DFT results

r2SCAN meta-GGA predicts that an H atom (neighbours Ga at 1.69 Å (which has 4 O), Ga at 1.80 Å (5 O); nearest O at 2.36 and 2.46 Å) at an O vacancy with one H 4.2 Å away (charge -1; as H on metal; the missing O was bonded to 2 In and 2 Ga; the metals nearest to the vacant site are In at 1.6 Å, Zn at 1.8 Å, Ga at 1.9 Å, Ga at 3.1 Å and Ga at 3.6 Å) in In-Ga-Zn oxide (amorphous, 2:3:1 metal atomic ratio) (remark: such values missed their lab check, which had only other elements; a learned potential made the glass; it may ionize in a larger cell; metals trap two of the electrons, and in HSE06 such forms are almost never as stable as charge +1) has a quadrupole coupling C_Q of ²H of 0.083 MHz and a field-gradient asymmetry η of 0.10.